When La4SbAs2Te (P2/m) is calculated with HSE12, the DOS within ~0.2 eV of EF is 0.248 states/eV per atom.